DFT results

[PBEsol ΔSCF on r2SCAN+rVV10 geometries] a-Al2O3 (7.2 F/nm²), Cl atom (bonded to Zr; one of 3 alike) of intact adsorbed ZrCl4, adsorbate coverage of 0.90 per nm² (remark: its lab check passed, but had no case like this; one small patch, and a learned potential made the glass; the surface is metastable, as it has a lower form; a bond of the surface opens): Cl 2p3/2 core-electron binding energy (CEBE) from the adsorbate-free substrate's vacuum level on a scale anchored to one measured line = 204.88 eV